r2SCAN+rVV10 gives glassy Al2O3-Y2O3-HfO2 (molar ratio 33.6:26.4:40) (remark: a learned potential made the glass; this method failed its lab check; its conductivities tend to be low) an Allen-Feldman thermal conductivity at 100 K of 0.407 W m-1 K-1, an Allen-Feldman thermal conductivity at 150 K of 0.585 W m-1 K-1, an Allen-Feldman thermal conductivity at 200 K of 0.718 W m-1 K-1, an Allen-Feldman thermal conductivity at 250 K of 0.815 W m-1 K-1, an Allen-Feldman thermal conductivity at 400 K of 0.975 W m-1 K-1 and an Allen-Feldman thermal conductivity at 500 K of 1.03 W m-1 K-1.